At the DFT-r2SCAN level, the neutral O vacancy (V_O) in GeO [P4/nmm] (32-atom host supercell, Ge-rich regime) (remark: doubtful: it includes the strain energy of another functional's geometry) shows an E_form of 2.1 eV. According to PET-OMat-S (machine-learned potential), the neutral C vacancy (V_C) in SiC [Imm2] ((110) biaxial strain ε = +2.25%, 32-atom cell, Si-rich limit) has an E_form of 3.2 eV. At the MS2 level, a neutral Se-on-Te antisite (site 2 of 2) in Sb4SSe3Te2 [P1] (30-atom cell, from the pure elements) (remark: doubtful: it includes the strain energy of another functional's geometry) shows an E_form of -0.1 eV. At the r²SCAN+SOC level, the neutral Hf vacancy (V_Hf) (site 2 of 2) in ordered Hf0.6Zr0.4N [C2/m] (30-atom supercell, elemental reference states) (remark: doubtful: it includes the strain energy of another functional's geometry) shows an E_form of 2.1 eV. According to DFT (LDA), a neutral Si-on-Ge antisite (3-fold site) in SnSi4C3Ge2 [P3m1] (30-atom cell, from the pure elements) (remark: doubtful: it includes the strain energy of another functional's geometry) has an E_form of -0.2 eV. At the DFT-PBEsol level, a neutral S vacancy in rock-salt BaS [Fm-3m] (32-atom cell, S-rich) shows an E_form of 4.4 eV. At the r²SCAN+D4 level, a neutral B self-interstitial (B_i) in EuB6 [Pm-3m] (28-atom host supercell, Eu-rich regime) shows an E_form of 4.8 eV. According to DFT-PBEsol, neutral antisite Th on the Co sublattice (Th_Co) in ThCoSi3 [I4mm] (25-atom supercell, elemental reference states) has an E_form of 7.4 eV. At the DFT-PBEsol level, neutral antisite Te on the Mn sublattice (Te_Mn) (next to 6 Te) in Mn3SeTe2 [P-3m1] (24-atom supercell, elemental reference states) shows an E_form of 1.0 eV. According to rev-vdW-DF2, a neutral Pt-on-Te antisite in PtTe [R-3m] (28-atom cell, Pt-rich) has an E_form of 1.5 eV. According to DFT-PBE, neutral antisite Ge on the Sn sublattice (Ge_Sn) in ordered Si0.5Ge0.375Sn0.125 [Cm] (32-atom supercell, elemental reference states) (remark: doubtful: it includes the strain energy of another functional's geometry) has an E_form of -0.6 eV. At the SCAN level, the neutral Ge vacancy (V_Ge) in ordered Sn0.5Ge0.5 [R-3m] (28-atom host supercell, Sn-rich regime) (remark: doubtful: it includes the strain energy of another functional's geometry) shows an E_form of 2.3 eV. At the DFT (LDA) level, the neutral Rb vacancy (V_Rb) in hexagonal perovskite RbNiCl3 (30-atom supercell, elemental reference states) (remark: doubtful: it includes the strain energy of another functional's geometry) shows an E_form of 4.0 eV. According to DFT (LDA), the neutral Si vacancy (V_Si) (site 2 of 2) in ZrSi5N8 [I-4] (28-atom supercell, elemental reference states) (remark: doubtful: the cell, or its vacuum, may be too small for this result) has an E_form of 8.4 eV. According to DFT-PBEsol, neutral interstitial F (F_i) in wurtzite AlP [P63mc] (36-atom host supercell, P-rich regime) has an E_form of -2.1 eV. At the BLYP level, a neutral Si vacancy in hexagonal Ta5Si3 [P63/mcm] (32-atom cell, Ta-rich) (remark: doubtful: it includes the strain energy of another functional's geometry) shows an E_form of 1.4 eV.